Computed values

Task: estimate the r2SCAN with a full core hole result for an O atom (of a hydroxyl; neighbours In at 2.23 Å (which has 5 O), In at 2.26 Å (5 O), Zn at 2.37 Å (4 O); H at 0.966 Å; 0.97 Å from the defect) at interstitial H (charge +1; as a hydroxyl; nearest metals In at 2.7 Å, In at 2.8 Å, Zn at 2.9 Å, In at 3.2 Å and In at 3.6 Å) in low-density amorphous InGaZnO₄ (4.75 g/cm³) (spectral broadening 1 eV, measured ZnO peak used as the energy calibration standard) (remark: such values missed their lab check; a learned potential made the glass; includes a lasting rearrangement of the glass).
Answer: O K-edge onset energy (σ = 0.25 Mb) 532.98 eV, centroid energy of the O K-edge absorption spectrum between 528 and 548 eV 538.74 eV, O K-edge XANES peak energy (peak 1 of 3) 534.6 eV, O K-edge absorption peak energy (2nd of 3 peaks) 538.9 eV and oxygen K-edge NEXAFS peak position (3rd peak out of 3) 541.3 eV